Calculated properties

the palladium tin fluoride PdSnF6 (P-31c) was studied in r²SCAN (remark: doubtful: the average over energy may be far from the value at the Fermi level itself, and can even change the other way), where its density of states within about 0.4 eV of the Fermi level equals 0.626 states/eV per atom. Within optB88-vdW, Cl replacing S in NiAs-type TiS (site fraction 1/18) is found to have a density of states within about 0.4 eV of the Fermi level of 0.674 states/eV per atom. NbTaPbBaO6 (I4/mmm) was studied in BEEF-vdW, where its density of states within about 0.4 eV of the Fermi level equals 0.326 states/eV per atom. Ba2Co2SiGe (Imma) was studied in GGA-PBEsol, where its density of states within about 0.4 eV of the Fermi level equals 0.767 states/eV per atom and its energy of mixing from BaCoSi and BaCoGe in the P4/nmm structure equals 0.189 meV/atom.